* silanol-terminated SiO2 (α-cristobalite, (101) face) with 4.9 single ≡Si–OH sites per nm², C atom (in C6H14NSi; bonded to 2 H and 2 C; one of 2 alike) of the adsorbed product of the step O-H* + SiMe3(NC4H8) → O-SiMe2(NC4H8)* + CH4, surface concentration Γ = 0.61 nm⁻²: HSE06 ΔSCF on r2SCAN+rVV10 geometries (remark: not checked against measurements; the product may have lower forms) core-level C 1s binding-energy shift (relative to C bonded to 2 H and 2 C in gaseous SiMe3(NC4H8)) 0.01 eV